Simulation summary

| formula | space group | case | theory | remark | result |
|---|---|---|---|---|---|
| In₅Sn₂Bi₄ | P2/m, #10 | (001) face, slab thickness = 11.0 Å | LDA | doubtful | electronic density of states near the Fermi level (within about 0.2 eV) 0.476 states/eV per atom |
| InGa₂As₂Sb | Imm2, #44 | (100) face, slab thickness = 8.4 Å | PBEsol | - | IP 4.76 eV |
| La₂WMoC₃ | Cm, #8 | - | PBEsol+DMFT | - | long-time d-shell moment in the paramagnet (maximum over sites) 0.099 Bohr magnetons; max. d-shell μ_inst 1.737 Bohr magnetons |
| TaSi | P2₁3, #198 | (001) face, slab thickness = 10.0 Å | BEEF-vdW | - | electronic density of states near the Fermi level (within about 0.2 eV) 0.448 states/eV per atom |